[HSE] 4H-carborundum (P6_3mc), Si-site Pd (Pd_Si), 4H polytype, charge state -2, S = 1, at the hexagonal Si site, approximately C_3v symmetry (remark: the ground state is unsure): net unpaired spin on all carbon atoms combined = 1.00 electrons, net unpaired spin on all palladium atoms combined = 0.78 electrons, net unpaired spin on all silicon atoms combined = 0.22 electrons
[HSE] cubic diamond (carbon), substitutional W impurity (W_C), -1 charge state, electron spin 1/2, approximately tetragonal (D2d) center: net unpaired spin on all carbon atoms combined = 0.35 electrons, net unpaired spin on all tungsten atoms combined = 0.65 electrons
[HSE] α-quartz silicon(IV) oxide (P3_221), C-K pair (C_Si–K_i), charge state 0, total spin 1/2, approximate point group C1: net unpaired spin on all carbon atoms combined = 0.67 electrons, net unpaired spin on all potassium atoms combined = 0.00 electrons, net unpaired spin on all oxygen atoms combined = 0.30 electrons, net unpaired spin on all silicon atoms combined = 0.03 electrons